r2SCAN+rVV10 run on Cs₂Cu₃SnF₁₂ [R3̄m] finished: density = 4.59 g/cm³, energy above competing phases = 8 meV/atom, cohesive energy = 4.01 eV/atom
r²SCAN run on MgZnGa [P4/nmm] finished: magnetic moment = 0.0 μB/atom
r²SCAN run on U₃As₂N₃ [P3m1] finished: volume = 17 Å³/atom
r²SCAN run on KRuO₃ [Pn3̄] finished: formation energy = -1.4 eV/atom
r²SCAN run on Cs₂TlSrBr₅ [P1̄] finished: density = 3.71 g/cm³, energy above competing phases = 55 meV/atom, cohesive energy = 3.21 eV/atom
r²SCAN run on Li2MgS2 [P63mc] finished: electronic permittivity by r2SCAN = 3.61
r²SCAN run on Mg₃NbGa₃ [R3̄m] finished: magnetic moment = 0.0 μB/atom
r²SCAN run on YPdIn2 [Cmcm] finished: density = 8.02 g/cm³, energy above competing phases = 8 meV/atom, cohesive energy = 4.02 eV/atom, states at Fermi level = 0.39 per eV per atom